germanium-I, Cu at a substitutional site, at the measured lattice, charge 0, spin 1/2, about Cs symmetry, nucleus: Ge with 4 Ge at 2.45 to 2.47 Å, 6.12 Å from the atom with the most spin, mean of 4 alike / HSE06 hybrid DFT (remark: probably depends on the cell's size; sensitive to the k-mesh) / net spin on the atom (in its Voronoi cell) 0.017 electrons / net s spin on the atom (in its PAW sphere) 0.001 electrons / net p spin on the atom (in its PAW sphere) 0.011 electrons
3C-silicon carbide, Mn dopant on a Si site, spin magnetic moments of 2 and 3 μB in charge states +1 and 0, respectively / HSE06 hybrid DFT (remark: such values missed their lab check) / relaxation energy (charge +1, from the geometry of charge 0) 0.35 eV / Huang Rhys factor (charge +1, from the geometry of charge 0) 5.4 / effective phonon energy (charge +1, along the +1/0 configuration coordinate) 57 meV / relaxation energy (charge 0, from the geometry of charge +1) 0.40 eV / Huang Rhys factor (charge 0, from the geometry of charge +1) 5.8 / effective phonon energy (charge 0, along the +1/0 configuration coordinate) 61 meV
RhSi [Pnma], In migration by the vacancy mechanism, on Si's site, paired with a vacancy of Si, axes b < a < c / optB86b-vdW on r²SCAN geometries (remark: not checked against measurements; activation energies built on it missed their lab check) / migration barrier (along [010]) 1.28 eV / upper bound on the migration barrier (in all three dimensions) 2.42 eV / top of the highest hop in which the guest moves (above the lowest guest-vacancy pair) 0.63 eV
the reaction COOH* → CO2* + H* on Al-terminated D023-ZrAl3(110) / r²SCAN+rVV10//rev-vdW-DF2 (remark: the same calculation in rev-vdW-DF2 missed its lab check) / activation barrier from the adsorbed reactant 1.36 eV
non-crystalline In-Ga oxide of metal composition In:Ga = 1:5, Ga atom (bonded to 5 O; to 4 O without the defect; 3.97 Å from the defect) at interstitial H (charge -1; as a hydroxyl; nearest metals Ga at 2.2 Å, In at 2.6 Å, Ga at 2.8 Å, Ga at 2.8 Å and Ga at 3.1 Å) / r2SCAN meta-GGA (remark: such values missed their lab check; a learned potential made the glass; metals trap two of the electrons, and in HSE06 such forms are almost never as stable as charge +1; includes a lasting rearrangement of the glass) / quadrupole coupling C_Q of ⁷¹Ga 10.1 MHz / field-gradient asymmetry η 0.87
gaseous AsMe2(OtBu), name: (tert-butoxy)dimethylarsine / binary-encounter-Bethe (BEB) theory on Hartree-Fock orbitals with an ωB97M-V threshold (remark: not checked against measurements) / total electron-impact ionization cross section at 10 eV 0.340 Å² / total electron-impact ionization cross section at 12 eV 0.868 Å² / total electron-impact ionization cross section at 15 eV 2.43 Å² / total electron-impact ionization cross section at 20 eV 7.07 Å² / total electron-impact ionization cross section at 30 eV 14.1 Å² / total electron-impact ionization cross section at 50 eV 20.0 Å²
gas-phase dissociative electron attachment e⁻ + NbCl5(SMe2) → NbCl4(SMe2)⁻ + Cl / B2GP-PLYP-D3(BJ)//ωB97X-D3(BJ) (remark: not checked against measurements) / thermochemical threshold energy at 0 K 0.75 eV
clean GaAs(111)B-2×2, neutral Se atom on As's site, 1.66 nm² cell / r²SCAN+rVV10 (remark: the dopant has lost some of that site's bonds) / mean length of the Se atom's bonds to the host (in an adatom's place) 2.40 Å
aqueous conversion of [Ba(C6H5O7)(OH)(H2O)6]²⁻ (distorted bicapped square antiprismatic, singlet, ligand bound by 1 alcohol OH and 2 carboxyl O, protonated at coordinated alcohol O) to [Ba(C6H5O7)(OH)(H2O)5]²⁻ (dodecahedral, singlet, ligand bound by 2 carboxyl O, protonated at alcohol O), balanced by liquid water; ligand, in any protonation state: citrate / PBE0-D3(BJ)/SMD//B3LYP-D4 with no outer waters (remark: not checked against measurements) / standard Gibbs energy change at 25 °C 8.0 kJ/mol
non-crystalline In-Zn oxide of metal composition In:Zn = 2:1, In atom (bonded to 5 O at 2.09 to 2.24 Å), no defects, quench #3 / r2SCAN meta-GGA (remark: such values missed their lab check, which had only other elements; a learned potential made the glass) / quadrupole coupling C_Q of ¹¹⁵In 199 MHz / field-gradient asymmetry η 0.55
amorphous In-Zn oxide (In:Zn = 1:5), Zn atom (bonded to 4 O at 1.88 to 2.02 Å), defect-free, quenched sample 4 / r2SCAN meta-GGA (remark: such values missed their lab check; a learned potential made the glass) / quadrupole coupling C_Q of ⁶⁷Zn -22.8 MHz / field-gradient asymmetry η 0.73
non-crystalline Ga-Zn oxide of metal composition Ga:Zn = 2:1, Ga atom (bonded to 4 O; 3.65 Å from the defect) at interstitial H (charge +1; as a hydroxyl; nearest metals Ga at 2.4 Å, Zn at 2.5 Å, Zn at 2.6 Å, Ga at 2.8 Å and Ga at 3.1 Å) / r2SCAN meta-GGA (remark: such values missed their lab check; a learned potential made the glass) / quadrupole coupling C_Q of ⁷¹Ga -16.3 MHz / field-gradient asymmetry η 0.48
a Si vacancy near the interface of SiO2 on 4H-SiC(1-100), 2.1 Å into the 4H-SiC from interface 2, at a site bonded to 4 C / HISS (remark: one site in one model; the defect moves or rebonds away from this site; includes a wider rearrangement of the stack; the same calculation in HSE06 missed its lab check) / transition level above valence band of 4H-SiC (+2/+1) 1.35 eV / transition level above valence band of 4H-SiC (+1/0) 2.95 eV / transition level above valence band of 4H-SiC (0/-2) 3.23 eV
zinc-blende gallium antimonide [F-43m], H dopant on a Sb site, charge-neutral defect, H relaxed from the lattice site to an interstitial-like position next to a vacancy / r2SCAN meta-GGA (remark: rough, as an atom is too loosely held to be harmonic) / on-site force constant of H (softest direction) 0.8 eV/Å² / on-site force constant of H (intermediate direction) 0.9 eV/Å² / on-site force constant of H (stiffest direction) 12.5 eV/Å²
HfB2 [P6/mmm], H trapped at a vacancy of Hf, H next to 1 B, including the vacancy's formation, H taken from H2 gas, removed Hf referred to the pure element / PBEsol on rescaled r²SCAN geometries (remark: not checked against measurements) / solution energy (without zero-point energy) 5.31 eV / solution energy (with zero-point energy from r2SCAN) 5.41 eV
the gas-phase abstraction NbH3Cp2 + NH2 → NbH2Cp2 + NH3 / transition-state theory with Eckart tunneling on PW6B95-D3(BJ)//ωB97X-D3(BJ) (remark: not checked against measurements; overstated, as the saddle lies below the reactants) / log10 of the rate constant in cm³ molecule⁻¹ s⁻¹ (100 °C, high-pressure limit) -11.0 / log10 of the rate constant in cm³ molecule⁻¹ s⁻¹ (200 °C, high-pressure limit) -11.3 / log10 of the rate constant in cm³ molecule⁻¹ s⁻¹ (300 °C, high-pressure limit) -11.5 / log10 of the rate constant in cm³ molecule⁻¹ s⁻¹ (400 °C, high-pressure limit) -11.6
titanium aluminide (TiAl) [P4/mmm], free-standing [100] nanowire (d = 1.01 nm), hkl referred to the four-atom cell, 20 atoms/period (Al₁₀Ti₁₀) / PBEsol on rescaled r²SCAN geometries / largest atomic magnetic moment 0.96 μB / lowest atomic magnetic moment (negative if opposed to the largest) -0.72 μB / net sum of the atomic magnetic moments (per 20-atom cell) 2.77 μB
3R-molybdenum disulfide [R3m], Br dopant on a S site, lattice site of multiplicity 3 and Wyckoff letter a, bonded to 3 Mo, bond lengths averaging 2.40 Å / HSE06 hybrid DFT / distance from the Br atom to its nearest neighbour, Mo (charge 0) 2.59 Å / displacement of the Br atom from the lattice site (charge 0) 0.31 Å / distance from the Br atom to its nearest neighbour, Mo (charge -1) 2.69 Å / displacement of the Br atom from the lattice site (charge -1) 0.34 Å
titanium monosilicide (TiSi) [Pnma], iron impurity atoms dissolved, chemical potentials bounded by the elemental phases or spontaneous vacancy formation, competing compounds not considered / optB86b-vdW on r²SCAN geometries (remark: not checked against measurements) / equilibrium activation energy of diffusion as an interstitial, from its most stable site (Ti-rich) 3.52 eV / equilibrium activation energy of diffusion as an interstitial, from its most stable site (Si-rich) 2.83 eV
GaN(10-10) passivated by one NH₂ on each outermost Ga and one H on each outermost N, after replacing 1.0 NH₂ per nm² by Br, reaction NH2(surface) + 1/2 Br2(g) → Br(surface) + 1/2 N2(g) + H2(g), 0.99 nm² slab cell / r²SCAN+rVV10 (remark: not checked against measurements) / mean reaction energy (from zero up to this coverage) -0.75 eV
clean Ti(0001), C atom (in CO; bonded to O, and to 3 Ti of the surface) of the adsorbed product of the step CoCp(CO)2 → Co(C5H5)(CO)* + CO*, at a coverage of 0.84/nm² / r²SCAN ΔSCF on r²SCAN+rVV10 geometries (remark: not checked against measurements; the product may have lower forms) / core-level C 1s binding-energy shift (relative to C bonded to O and Co in gaseous CoCp(CO)2, after adding the adsorbate-free surface's work function) -4.69 eV / initial-state part of the C 1s shift (relative to C bonded to O and Co in gaseous CoCp(CO)2, after adding the adsorbate-free surface's work function) -0.99 eV / final-state (screening) part of the C 1s shift (relative to C bonded to O and Co in gaseous CoCp(CO)2, after adding the adsorbate-free surface's work function) -3.70 eV
heavily Mn-doped 4H-SiC (P6_3mc) with 2.78% substitution on the Si sublattice (1.3×10²¹ cm⁻³), neutral dopants periodically arranged on quasi-cubic sites (4 C neighbors, symmetry 3m), undoped lattice constants from r2SCAN, SOC omitted / r2SCAN meta-GGA (remark: not checked against measurements; another form is close in energy, and other methods may prefer it) / share of the conduction band edge on Mn 30 % / spin splitting of the conduction band edge (minority minus majority) -0.297 eV
substitutional Ir at the Ru site 2.1 Å below the Al/Ru-terminated RuAl(110) surface / r²SCAN+rVV10 on rescaled rev-vdW-DF2 geometries (remark: the same calculation in rev-vdW-DF2 missed its lab check on pure metals; the slab may have a lower magnetic state) / substitution energy (Ir taken from solid Ir, Ru returned to solid Ru) -0.87 eV / segregation energy (from the like site 4.2 Å deep, negative if this site is favored) 0.10 eV
α-cristobalite SiO₂(101) surface with 4.9 single silanol groups per nm², band of the Si-O stretch of OH bonded to Si (mixed with the motion of the slab's own bonds; bend of OH bonded to Si; the higher in wavenumber of 2 such; 2 modes per cell) at the reacting site after the step O-H* + SiMe2(NMe2)2 → O-SiMe2(NMe2)* + HNMe2, 1.6 nm² per periodic cell / DFT (PBEsol) (remark: not checked against measurements; the product may have lower forms) / infrared intensity (per cell, field normal to the surface) 42 km/mol
amorphous In-Ga-Zn oxide (In:Ga:Zn = 5:1:6), Zn atom (bonded to 5 O at 1.95 to 2.29 Å), defect-free, quenched sample 7 / r2SCAN meta-GGA (remark: such values missed their lab check; a learned potential made the glass) / quadrupole coupling C_Q of ⁶⁷Zn -26.6 MHz / field-gradient asymmetry η 0.78
silver (111) surface, bare before adsorption, with 1.2 × 10¹⁴ H atoms/cm² adsorbed, 0.86 nm² slab cell / r²SCAN+rVV10 / mean Bader charge (added H bonded to 3 Ag, in an fcc hollow) -0.24 e / mean H-Ag bond length (added H bonded to 3 Ag, in an fcc hollow) 1.919 Å
GaF₃(s) [R-3c], etch reaction GaF3(s) + 2 CH3CN(g) → GaF3(CH3CN)2(g) / r²SCAN+rVV10 / overall reaction energy per atom removed 1.20 eV
the aqueous cleavage of the Si-N bond of SiF2-NH in the ring SiF2NH(SiH2NH) (a cluster model of silicon nitride) by OH⁻, 3 further explicit waters, etchant at 1 mol/L, associative path / B3LYP-D4/C-PCM (remark: this method missed its lab check; ωB97M-V's Si-N barriers are far below those from measured etch rates) / Gibbs energy rise at 25 °C (between the two points that set ωB97M-V's barrier) 36.3 kJ/mol
bare Pt(111), ordered monolayer of the sulfonic acid C10H5F17O3S (R-SO3H → RSO3* + ½ H2, R = 1H,1H,2H,2H-perfluorodecyl), 3.75 molecules per nm², 1 per cell / optB88-vdW on rev-vdW-DF2 geometries (remark: this kind of calculation missed its lab check; such changes were mostly too negative; noisy by about 0.05 eV; includes a rearrangement of the surface) / change in work function on coating -0.54 eV
TiSi₂ (Strukturbericht C54), (113) twin boundary, C on Si site, area per solute 0.72 nm², axis convention a < b < c / DFT (PBEsol) (remark: not checked against measurements; the solute relaxes over 1 Å off that site) / segregation energy from its most stable form, off the lattice sites beside an empty Si site, in bulk TiSi2 (negative if bound) (most stable site) -1.90 eV
tantalum nitride (TaN) [P-6m2], vacancy-mediated migration of Sn, substituting for N, as a complex with a vacant N site / PBEsol on r²SCAN geometries (remark: not checked against measurements; may not be converged with the cell's size; a structure wasn't relaxed in its final electronic state) / solute-vacancy binding energy (positive if they attract) 0.65 eV
wurtzite ZnO(10-10) bearing 11.9 F per nm² after fluorination, surface Zn atom (bonded to 2 F and O, and to F of the adsorbate; 1.1 Å below the adsorbate-free surface's top heavy atom) beside reacted F2 (split into 2 × F (on Zn)), at a coverage of 0.75/nm² / HSE06 ΔSCF on r²SCAN+rVV10 geometries (remark: its lab check passed, but had no case like this; the surface is metastable, as it has a lower form; other products may be lower) / core-level Zn 2p3/2 binding-energy shift (relative to the substrate's own line) 1.14 eV